Calculated properties

MGGAC run on orthorhombic CaGe₂O₅ (Pbam, orthorhombic), substitutional sodium on the calcium site, sublattice concentration 1/4 finished: calculated widest gap near the Fermi level = 3.780 eV, calculated gap between filled and empty levels = 0.000 eV
HSE06 run on CsAgCl2 (P4/nmm) finished: calculated widest gap near the Fermi level = 3.570 eV, calculated gap between filled and empty levels = 3.570 eV [measured: CsAgCl2 (Cmcm): optical gap = 4.38 eV (powder, indirect, microcrystals grown with NaCl additive (Na/Ag = 0.5), Tauc plot)]